| compound | space group | functional | remark | result |
|---|---|---|---|---|
| Zr3ZnIn2 | P4/mmm | r2SCAN | - | computed electronic band gap 0.00 eV |
| Mg3Ni2Ge3 | Cmcm | r2SCAN | - | reflectance at 450 nm 47 %; reflectance at 550 nm 49 %; reflectance at 633 nm 57 %; reflectance at 650 nm 57 % |
| Hf₃Ti₂Zn₃ | Immm | r2SCAN | - | B0 120 GPa |
| MgAu₂ | Cmcm | r2SCAN | - | interband ε2 at 3 eV 3.9; interband ε2 at 5 eV 4.6 |
| MgHfZr₆ | P4/mmm | r2SCAN | metallic, and in good metals electrons carry most of the heat | bulk-to-shear modulus ratio 2.20; vl 4.51 km s⁻¹; shear wave velocity 2.40 km s⁻¹; average speed of sound 2.68 km s⁻¹; θD 281 K; minimum lattice contribution to the thermal conductivity 0.64 W/m-K |
| Y₄Mg₃Mn₂ | P2/m | r2SCAN | - | single-crystal elastic constant C44 35.8 GPa; single-crystal elastic constant C55 31.1 GPa; single-crystal elastic constant C66 18.9 GPa; single-crystal elastic constant C15 0.4 GPa; single-crystal elastic constant C25 1.8 GPa; single-crystal elastic constant C35 -1.8 GPa |
| HfTi₃Bi₂As₂ | P3m1 | r2SCAN | - | volume-normalised absorption cross-section of a small spherical particle in water over 400–700 nm 11 μm²/μm³; volume-normalised absorption cross-section of a small spherical particle in water over 700–1350 nm 5.5 μm²/μm³ |
| Ca₈ZnSn₂ | C2/m | r2SCAN | - | electronic density of states at the Fermi level N(EF) 0.40 per eV per atom |
| Fe3IrPt6 | P21/m | r2SCAN | - | occupation n_3d per Fe atom 6.5; occupied Fe 3d band centre relative to EF -3.57 eV; occupation n_5d per Ir atom 8.0; occupied Ir 5d band centre relative to EF -3.38 eV; occupation n_5d per Pt atom 9.0; occupied Pt 5d band centre relative to EF -3.74 eV |
| Gd₅Mg₃ | P4/mmm | r2SCAN | - | saturation magnetisation μ_0M_s 1.96 T; spin polarization P at the Fermi energy 1 % |
| Ca₂NiGa | R3m | r²SCAN+rVV10 | - | Ca 3d partial density of states at the Fermi level per eV per Ca atom 0.46; Ni 3d partial density of states at the Fermi level per eV per Ni atom 0.55; Ga 4s partial density of states at the Fermi level per eV per Ga atom 0.053; Ga 4p partial density of states at the Fermi level per eV per Ga atom 1.08 |
| La₃Al₂ | P4/mbm | r2SCAN | - | volume-normalised absorption cross-section of a small spherical particle in water over 400–700 nm 24 μm²/μm³; volume-normalised absorption cross-section of a small spherical particle in water over 700–1350 nm 5.5 μm²/μm³ |
| Ni₄Zn₃ | R-3 | r2SCAN | - | unscreened plasma energy of the conduction electrons 3.92 eV; minimum unscreened plasma energy over polarizations 3.43 eV; energy of the lowest plasmon mode 14.10 eV; quasi-static Q_LSPR (−ε1/ε2) at 633 nm 0.48; total solar absorptance of an opaque surface 38 %; visible light transmittance of a 10 nm film 31 % |
| Ca₂IrPt₃Si₄ | P-4m2 | r2SCAN | - | unscreened plasma energy of the conduction electrons 4.24 eV; minimum unscreened plasma energy over polarizations 1.80 eV; energy of the lowest plasmon mode 18.17 eV; quasi-static Q_LSPR (−ε1/ε2) at 633 nm 0.37; total solar absorptance of an opaque surface 40 %; visible light transmittance of a 10 nm film 31 % |
| Zr₂TiN₃ | Immm | r2SCAN | - | interband ε2 at 3 eV 2.0; interband ε2 at 5 eV 5.7 |
| NaSrRuO₄ | I4mm | r²SCAN shifted to the HSE06 gap | - | computed onset–gap separation (E_onset − E_gap) 0.61 eV; photon energy hν at the 10 per micron onset of direct absorption 2.73 eV; direct-transition absorption coefficient α(589 nm) 0.83 per μm; photovoltaic efficiency limit of a 0.5 μm film from direct optical transitions 15.3 % |
| Y₂Ag₃ | I4/mmm | r2SCAN | - | Y 4d partial density of states at the Fermi level per eV per Y atom 0.98; Ag 4d partial density of states at the Fermi level per eV per Ag atom 0.049 |
| hydrohalite (NaCl·2H₂O) | - | HSE06 | - | computed direct band gap 6.66 eV; computed electronic band gap Eg with SOC included 6.62 eV |
| La₂Se₅ | Cmcm | r²SCAN+rVV10 | - | ⟨q_Bader⟩(La) 1.79 e; ⟨q_Bader⟩(Se) -0.72 e |
| ScTi₃Ru₄ | Pmmm | r2SCAN | - | interband ε2 averaged over 800–2500 nm 13 |
| NaBa4B3N6 | Im-3m | r2SCAN | - | m*_DOS (electrons) 0.63 mₑ; Nc at 300 K 1.3e+19 per cm³; CB1–CB2 separation 0.00 eV; valence-band hole effective mass 1.2 mₑ; m*_DOS,h 3.1 mₑ; valence-band effective DOS at 300 K 1.4e+20 per cm³ |
| YNi3Ga2 | Cmmm | r2SCAN | - | occupation n_4d per Y atom 2.1; occupied Y 4d band centre relative to EF -2.63 eV; occupation n_3d per Ni atom 8.9; occupied Ni 3d band centre relative to EF -1.89 eV; occupation n_4s per Ga atom 1.1; occupied Ga 4s band centre relative to EF -7.41 eV |
| PtSeS | R-3m | r²SCAN+rVV10 | - | electron effective mass 0.33 mₑ |
| OsC₄O₄Cl₂ | P4₂/mnm | r²SCAN+rVV10 | - | energy separation between the two highest valence bands 0.00 eV |
| cubic PbZrO₃ | - | r2SCAN | - | bulk-to-shear modulus ratio 2.00; vl 5.96 km s⁻¹; shear wave velocity 3.27 km s⁻¹; average speed of sound 3.64 km s⁻¹; θD 446 K; minimum lattice contribution to the thermal conductivity 1.2 W/m-K |
| MgNbGe | P4/nmm | r2SCAN | - | ε′(633 nm) 15; imaginary part of the dielectric constant at a wavelength of 633 nm 17 |
| CuReCl6 | C2/m | r²SCAN+rVV10 | - | magnetization M 0.25 μB/atom |
| Sc₃Hf₂ | C2/c | r2SCAN | - | occupation n_3d per Sc atom 1.8; occupied Sc 3d band centre relative to EF -1.01 eV; occupation n_5d per Hf atom 3.2; occupied Hf 5d band centre relative to EF -1.10 eV |
| Cs₃Ca₂SnCl₉ | P-3m1 | r²SCAN+rVV10 | - | ⟨q_Bader⟩(Cs) 0.89 e; ⟨q_Bader⟩(Ca) 1.58 e; ⟨q_Bader⟩(Sn) 1.37 e; ⟨q_Bader⟩(Cl) -0.80 e |
| Na₂TlRhO₄ | P2/m | r2SCAN | - | occupation n_6s per Tl atom 0.9; occupied Tl 6s band center relative to the valence band maximum -6.04 eV; occupation n_6p per Tl atom 0.7; occupied Tl 6p band center relative to the valence band maximum -4.39 eV; occupation n_4d per Rh atom 7.3; occupied Rh 4d band center relative to the valence band maximum -2.21 eV |
| C₁₅H₁₇BrN₂O₄ | P2₁ | r²SCAN+rVV10 shifted to the HSE06 gap | - | n∞ 1.67; electronic contribution to the dielectric constant 2.81; refractive index at 589 nm 1.70; long-wavelength Δn 0.161; refractive-index anisotropy at 589 nm 0.174; Abbe coefficient 36 |
| RbBr2Cl4 | I-42d | r²SCAN+rVV10 | - | dNN(Br–Cl) 2.35 Å; dNN(Rb–Cl) 3.31 Å |